DFT results

Formula	Symmetry	System	Method	Result
hexagonal SnCuLa₃S₇	No. 173	300 K	r²SCAN	lattice heat conductivity 1.8 W/m-K; κ_lat without phonon-isotope scattering 1.9 W/m-K; lattice thermal conductivity at a grain size of 100 nm 1.2 W/m-K; thermal diffusivity due to phonons 1.1 mm²/s; isochoric heat capacity Cv 1.62 MJ/(m³ K); anharmonic phonon linewidth as a percentage of phonon frequency (weighted by heat capacity) 2.0
YBi2O4Cl	P4/mmm	at 300 K	r²SCAN	phononic part of the thermal conductivity for heat flow along the crystallographic a axis 11 W/m-K; κ_L along b 11 W/m-K; κ_ph ∥ c 1.3 W/m-K
infinite-layer FeSrO₂	-	300 K	r2SCAN+U	lattice heat conductivity 7.5 W/m-K; κ_lat without phonon-isotope scattering 7.5 W/m-K; lattice thermal conductivity at a grain size of 100 nm 5.7 W/m-K; thermal diffusivity due to phonons 2.9 mm²/s; isochoric heat capacity Cv 2.56 MJ/(m³ K); anharmonic phonon linewidth as a percentage of phonon frequency (weighted by heat capacity) 2.9
rhombohedral IrLu₆O₁₂	No. 148	600 K	r²SCAN	lattice heat conductivity 2.2 W/m-K; κ_lat without phonon-isotope scattering 2.2 W/m-K; lattice thermal conductivity at a grain size of 100 nm 1.8 W/m-K; thermal diffusivity due to phonons 0.72 mm²/s; isochoric heat capacity Cv 3.05 MJ/(m³ K); anharmonic phonon linewidth as a percentage of phonon frequency (weighted by heat capacity) 4.7
tetragonal ZrMn₂Ge₄O₁₂	No. 125	300 K	r2SCAN+U	phononic part of the thermal conductivity for heat flow along the crystallographic a axis 3.8 W/m-K; κ_L along b 3.8 W/m-K; κ_ph ∥ c 4.5 W/m-K
LaCu2O4	C2/c	at 600 K	r²SCAN	phononic part of the thermal conductivity for heat flow along the crystallographic a axis 5.6 W/m-K; κ_L along b 6.4 W/m-K; κ_ph ∥ c 5.6 W/m-K
tetragonal ScGeSbO₆	No. 102	600 K	r²SCAN	lattice heat conductivity 9.2 W/m-K; κ_lat without phonon-isotope scattering 9.3 W/m-K; lattice thermal conductivity at a grain size of 100 nm 6.6 W/m-K; thermal diffusivity due to phonons 2.7 mm²/s; isochoric heat capacity Cv 3.46 MJ/(m³ K); anharmonic phonon linewidth as a percentage of phonon frequency (weighted by heat capacity) 2.5
tetragonal TiZrBa₂N₄	No. 99	300 K	r²SCAN	lattice heat conductivity 6.0 W/m-K; κ_lat without phonon-isotope scattering 6.1 W/m-K; lattice thermal conductivity at a grain size of 100 nm 4.0 W/m-K; thermal diffusivity due to phonons 3.1 mm²/s; isochoric heat capacity Cv 1.96 MJ/(m³ K); anharmonic phonon linewidth as a percentage of phonon frequency (weighted by heat capacity) 1.9
tetragonal Ga₃CuP₂Se₂	No. 115	600 K	r²SCAN	phononic part of the thermal conductivity for heat flow along the crystallographic a axis 5.4 W/m-K; κ_L along b 5.4 W/m-K; κ_ph ∥ c 3.1 W/m-K
monoclinic Y₂BaGe₃O₁₀	No. 11	600 K	r²SCAN	phononic part of the thermal conductivity for heat flow along the crystallographic a axis 1.9 W/m-K; κ_L along b 1.6 W/m-K; κ_ph ∥ c 1.9 W/m-K
monoclinic La₂CaTe₄	No. 10	600 K	r2SCAN+rVV10	lattice heat conductivity 1.2 W/m-K; κ_lat without phonon-isotope scattering 1.2 W/m-K; lattice thermal conductivity at a grain size of 100 nm 0.92 W/m-K; thermal diffusivity due to phonons 1.1 mm²/s; isochoric heat capacity Cv 1.09 MJ/(m³ K); anharmonic phonon linewidth as a percentage of phonon frequency (weighted by heat capacity) 3.3
monoclinic Pt₃Mg₂O₈	No. 12	300 K	r²SCAN	lattice heat conductivity 29 W/m-K; κ_lat without phonon-isotope scattering 30 W/m-K; lattice thermal conductivity at a grain size of 100 nm 13 W/m-K; thermal diffusivity due to phonons 11 mm²/s; isochoric heat capacity Cv 2.58 MJ/(m³ K); anharmonic phonon linewidth as a percentage of phonon frequency (weighted by heat capacity) 1.0